DFT results

[r2SCAN+rVV10] Ga2Ca2Se2S3 [P-3m1, trigonal]: second-order elastic constant C11 = 90.1 GPa, second-order elastic constant C12 = 32.6 GPa, second-order elastic constant C13 = 17.5 GPa, second-order elastic constant C33 = 54.2 GPa, second-order elastic constant C44 = 14.5 GPa, second-order elastic constant C14 = -0.8 GPa
[HSE] TaTi8AlCa10Si10O50 [P-1, triclinic]: calculated energy gap including spin-orbit interaction = 4.54 eV
[HSE] NdGaGe2O7 [P21/c] (remark: 4f levels left out): calculated minimum direct energy gap = 5.12 eV
[HSE] Mn3K2Br2Cl6 [R-3m, rhombohedral]: calculated E_gap = 4.77 eV